Computed values

Compound & Symmetry & System & observed & Method & Result \\
\hline
SrLaZrTaO4N2 & P21 & - & - & r²SCAN & mass per unit volume 7.21 g/cm3; E$_{compound}$ − E$_{competing}$ phases 40 meV per atom; cohesive energy 6.91 eV/atom \\
Sr$_6$MgAl$_6$HfO$_{18}$ & R-3 & - & - & r²SCAN & E$_f$ -3.24 eV/atom \\
MgCuSn & F-43m & - & - & r²SCAN & width of the transparency window above the lowest plasmon 0.05 eV; photon-energy span of the hyperbolic band 0.00 eV; CIELAB chroma C*$_{ab}$ 43; L* 55; red–green coordinate a* 31; CIELAB yellow-blue coordinate b* -29 \\
Mg$_2$Zr$_2$N$_3$ & R-3m & - & - & r²SCAN+rVV10 & E$_f$ -1.47 eV/atom \\
YBO3 & R-3c & temperature: 300 & - & HSE & κ$_L$,c (300 K, BTE, HSE06) 7.71 W/m-K \\
TiMnGeO5 & Pnma, no. 62 & - & - & r²SCAN+U & frequency of the softest optical mode at the Brillouin-zone center 72 cm⁻¹ \\
CaRu$_2$O$_6$ & P-31m & - & - & HSE & calculated smallest direct gap 2.52 eV \\
BaSr$_3$Sc$_2$Ga$_2$O$_{10}$ & P-62c & - & - & r²SCAN & r2SCAN-calculated ε$_{inf}$ 3.50 \\
Sr$_4$PtAs$_2$ & I-42d & temperature: 600, bands: hse06, carriers: electrons, doping: 19 & - & strained cells' stresses (r²SCAN) & longitudinal modulus C$_L$ as entered in AMSET 71 GPa \\
beta-tin monosulfide & Cmcm & - & SnS (Pnma): formation enthalpy -100 kJ/mol, or -0.518 eV/atom (298 K) & r²SCAN+rVV10 & E$_f$ -0.50 eV/atom \\
HfZrN2 & P4/mmm & - & - & r²SCAN & mass per unit volume 10.48 g/cm3; E$_{compound}$ − E$_{competing}$ phases 67 meV per atom; total density of states (TDOS) at E$_F$ 0.31 per eV per atom \\
Ba$_2$CuF$_6$ & Cmce & - & - & r²SCAN+U+rVV10 & lowest optical phonon frequency 53 cm⁻¹ \\